DFT results

Q: What does HSE06 on r2SCAN geometries give for an O atom (bonded to 1 In, 1 Ga and 1 Zn; 2.85 Å from the defect) at interstitial H (charge -1; as H on metal; nearest metals In at 1.8 Å, In at 1.9 Å, Zn at 2.8 Å, Zn at 3.0 Å and Zn at 3.3 Å) in low-density a-InGaZnO4 (ρ = 5.24 g/cm³) (remark: such values missed their lab check; a learned potential made the glass; usually not the lowest form at this charge; includes a lasting rearrangement of the glass)?
A: The nuclear quadrupole coupling constant C_Q of ¹⁷O is 4.97 MHz.